Task: estimate the r²SCAN+rVV10//rev-vdW-DF2 result for the reaction Ir(cod)(Cp)* → Ir(cod)* + (Cp)* on Ir(111) (cod: 1,5-cyclooctadiene) (remark: the same calculation in rev-vdW-DF2 missed its lab check; the saddle is mainly another motion than the bond's breaking).
Answer: forward barrier E$_{a}$,fwd, referenced to the adsorbed reactant 1.08 eV and transition-state energy referenced to the vapour-phase reactant -0.48 eV

Q: What does rev-vdW-DF2 give for the reaction Al(CH3)BrCl* → AlBrCl* + CH3* on Al-terminated γ-TiAl(110) (remark: this method missed its lab check)?
A: The forward barrier E$_{a}$,fwd, referenced to the adsorbed reactant is 0.34 eV and the transition-state energy referenced to the vapour-phase reactant is -1.42 eV.

Task: estimate the RPBE//rev-vdW-DF2 result for the decomposition of adsorbed CH$_{3}$ to adsorbed CH$_{2}$ and adsorbed H on silicon-terminated HfSi(210) (indexed with b < c < a).
Answer: forward barrier E$_{a}$,fwd, referenced to the adsorbed reactant 0.89 eV

Task: estimate the r²SCAN+rVV10//rev-vdW-DF2 result for B–F bond cleavage in adsorbed BF on Mo(321), leaving B* and F* (remark: the same calculation in rev-vdW-DF2 missed its lab check).
Answer: forward barrier E$_{a}$,fwd, referenced to the adsorbed reactant 0.58 eV

Q: What does RPBE//rev-vdW-DF2 give for the elementary step Ru(cyclo[CH$_{2}$CHCHCHCHCH])(CO)$_{3}$* → Ru(CO)$_{3}$* + cyclo[CH$_{2}$CHCHCHCHCH]* over RuAl(100) with Al termination?
A: The forward barrier E$_{a}$,fwd, referenced to the adsorbed reactant is 0.02 eV.

Task: estimate the r²SCAN+rVV10//rev-vdW-DF2 result for the elementary step CCCC_ad → 2 C2_ad on Si-terminated Mo$_{3}$Si(110) (remark: the same calculation in rev-vdW-DF2 missed its lab check).
Answer: forward barrier E$_{a}$,fwd, referenced to the adsorbed reactant 1.07 eV

Task: estimate the r²SCAN+rVV10//rev-vdW-DF2 result for the reaction Ti(CH3)Cp2* → TiCp2* + CH3* on Al-terminated Al3Ti(110) (remark: the same calculation in rev-vdW-DF2 missed its lab check; only an estimate, as no saddle converged; the top lies below the separated reactants or products).
Answer: forward barrier E$_{a}$,fwd, referenced to the adsorbed reactant 0.12 eV

Task: estimate the r²SCAN+rVV10//rev-vdW-DF2 result for the reaction RuH(PF2)(PF3)2* → Ru(PF2)(PF3)2* + H* on Ru(0001) (remark: the same calculation in rev-vdW-DF2 missed its lab check).
Answer: forward barrier E$_{a}$,fwd, referenced to the adsorbed reactant 0.28 eV

Q: What does optB88-vdW//rev-vdW-DF2 give for Al(CH$_{3}$)$_{2}$Br* → Al(CH$_{3}$)Br* + CH$_{3}$* on Al/Sc-terminated Al$_{3}$Sc(111) (remark: the same calculation in rev-vdW-DF2 missed its lab check)?
A: The forward barrier E$_{a}$,fwd, referenced to the adsorbed reactant is 0.49 eV and the transition-state energy referenced to the vapour-phase reactant is -1.03 eV.

Q: What does r²SCAN+rVV10//rev-vdW-DF2 give for the reaction COOH* → CO2* + H* on Si-terminated C54-TiSi2(111) (remark: the same calculation in rev-vdW-DF2 missed its lab check)?
A: The forward barrier E$_{a}$,fwd, referenced to the adsorbed reactant is 0.91 eV.

Task: estimate the r²SCAN+rVV10//rev-vdW-DF2 result for the reaction Al(CH3CH(CH2)CH3)3F* → Al(CH3CH(CH2)CH3)2F* + CH3CH(CH2)CH3* on Al-terminated Al3Ta(110) (remark: the same calculation in rev-vdW-DF2 missed its lab check; the barrier may be too low, as DFT didn't follow the whole path).
Answer: forward barrier E$_{a}$,fwd, referenced to the adsorbed reactant 0.63 eV

Task: estimate the rev-vdW-DF2 result for the reaction WI4* → WI3* + I* on Si-terminated tetragonal WSi2(112) (remark: this method missed its lab check; the surface itself rearranges).
Answer: forward barrier E$_{a}$,fwd, referenced to the adsorbed reactant 0.06 eV

Task: estimate the RPBE//rev-vdW-DF2 result for CH$_{3}$CH* → CH$_{3}$C* + H* on Rh(211).
Answer: forward barrier E$_{a}$,fwd, referenced to the adsorbed reactant 0.30 eV

Task: estimate the optB88-vdW//rev-vdW-DF2 result for the reaction Hf(N(CH3)2)(NH3)* → Hf(N(CH3)2)(NH2)* + H* on Hf/N-terminated HfN(100) (remark: the same calculation in rev-vdW-DF2 missed its lab check; the program warned about an electronic state; the barrier may be too low, as DFT didn't follow the whole path).
Answer: forward barrier E$_{a}$,fwd, referenced to the adsorbed reactant 0.23 eV

Task: estimate the r²SCAN+rVV10//rev-vdW-DF2 result for the reaction CHCHC* → CHC* + CH* on Ni-terminated δ-Ni2Si(100) (axes b < a < c) (remark: the same calculation in rev-vdW-DF2 missed its lab check).
Answer: forward barrier E$_{a}$,fwd, referenced to the adsorbed reactant 1.99 eV

Q: What does RPBE//rev-vdW-DF2 give for MoOBr$_{2}$* dissociation to MoBr$_{2}$* + O* over the hexagonal MoSi$_{2}$(10$\bar{1}$1) surface with Si termination?
A: The forward barrier E$_{a}$,fwd, referenced to the adsorbed reactant is 0.93 eV.

Q: What does optB88-vdW//rev-vdW-DF2 give for decomposition of surface-bound CH$_{3}$C(C)C(CH)CH$_{3}$ to CH$_{3}$C(C)C(C)CH$_{3}$* and H* on Ru/Si-terminated CsCl-type RuSi (110) (remark: the same calculation in rev-vdW-DF2 missed its lab check)?
A: The forward barrier E$_{a}$,fwd, referenced to the adsorbed reactant is 0.40 eV.

Q: What does RPBE//rev-vdW-DF2 give for the reaction MoO(NH)(OH)* → Mo(NH)(OH)* + O* on Mo/N-terminated β-Mo2N(001)?
A: The forward barrier E$_{a}$,fwd, referenced to the adsorbed reactant is 0.89 eV.

Q: What does RPBE//rev-vdW-DF2 give for the surface reaction AlHI$_{2}$_ads → AlHI_ads + I_ads on IrAl(110), Al/Ir termination (remark: a bond is so stretched that an adsorbate may be little more than its pieces; the barrier may be too low, as DFT didn't follow the whole path)?
A: The forward barrier E$_{a}$,fwd, referenced to the adsorbed reactant is 0.55 eV.

Task: estimate the RPBE//rev-vdW-DF2 result for the reaction SiCl2F* → SiCl2* + F* on Ni/Si-terminated NiSi(010) (axes b < a < c).
Answer: forward barrier E$_{a}$,fwd, referenced to the adsorbed reactant 0.36 eV

Q: What does RPBE//rev-vdW-DF2 give for the reaction SiCl2SiCl3* → SiCl3* + SiCl2* on Si-terminated NbSi2(10-12) (remark: the saddle has no imaginary mode on a rigid slab)?
A: The forward barrier E$_{a}$,fwd, referenced to the adsorbed reactant is 0.74 eV.

Q: What does RPBE//rev-vdW-DF2 give for the CH$_{3}$C(C)(CH$_{3}$)NH$_{2}$* fragmentation step giving CH$_{3}$C(C)CH$_{3}$* + NH$_{2}$* on an Ni(111) slab?
A: The forward barrier E$_{a}$,fwd, referenced to the adsorbed reactant is 1.15 eV.

Task: estimate the RPBE//rev-vdW-DF2 result for SiCl$_{2}$N(C(CH$_{3}$)(NCH$_{3}$))(CH$_{3}$)* → Me-amd* + SiCl$_{2}$* on Si-terminated RhSi(011) (MnP-type, b < a < c) (Me-amd: N,N'-dimethylacetamidinate).
Answer: forward barrier E$_{a}$,fwd, referenced to the adsorbed reactant 0.65 eV

Q: What does rev-vdW-DF2 give for the surface reaction SiFN(CH$_{3}$)$_{2}$_ads → N(CH$_{3}$)$_{2}$_ads + SiF_ads on CoSi$_{2}$(111), Si termination (remark: this method missed its lab check)?
A: The forward barrier E$_{a}$,fwd, referenced to the adsorbed reactant is 0.47 eV.

Q: What does rev-vdW-DF2 give for the reaction AlCpI2* → AlI2* + (Cp)* on Al/Rh-terminated RhAl(110) (remark: this method missed its lab check; close to its periodic image, so may depend on the cell's size; the barrier may be far too high, as the path may not begin at the reactant's lowest pose; only an estimate, as no saddle converged)?
A: The forward barrier E$_{a}$,fwd, referenced to the adsorbed reactant is 1.23 eV and the transition-state energy referenced to the vapour-phase reactant is -1.95 eV.

Task: estimate the r²SCAN+rVV10//rev-vdW-DF2 result for CH$_{3}$NH* → CH$_{3}$* + NH* on Co/Si-terminated CoSi(100) (remark: the same calculation in rev-vdW-DF2 missed its lab check; the slab's lower magnetic state isn't used).
Answer: forward barrier E$_{a}$,fwd, referenced to the adsorbed reactant 1.95 eV

Task: estimate the rev-vdW-DF2 result for the reaction CH2OH* → CHOH* + H* on Si-terminated PtSi(011) (axes b < a < c) (remark: this method missed its lab check; the barrier may be too low, as DFT didn't follow the whole path).
Answer: forward barrier E$_{a}$,fwd, referenced to the adsorbed reactant 1.28 eV

Task: estimate the RPBE//rev-vdW-DF2 result for the TaN(10$\bar{1}$1) surface reaction CHNH$_{2}$* → CNH$_{2}$* + H* (ε phase, N-terminated slab).
Answer: forward barrier E$_{a}$,fwd, referenced to the adsorbed reactant 1.05 eV

Task: estimate the rev-vdW-DF2 result for the surface reaction AlH(Me-amd)(ads) → AlH(ads) + Me-amd(ads) on Cu(111) (Me-amd: N,N'-dimethylacetamidinate) (remark: this method missed its lab check; DFT didn't follow the whole path).
Answer: forward barrier E$_{a}$,fwd, referenced to the adsorbed reactant 1.19 eV

Task: estimate the optB88-vdW//rev-vdW-DF2 result for the reaction SiBr3I* → SiBr3* + I* on Si-terminated TaSi2(10-12) (remark: the same calculation in rev-vdW-DF2 missed its lab check).
Answer: forward barrier E$_{a}$,fwd, referenced to the adsorbed reactant 0.17 eV and transition-state energy referenced to the vapour-phase reactant -0.48 eV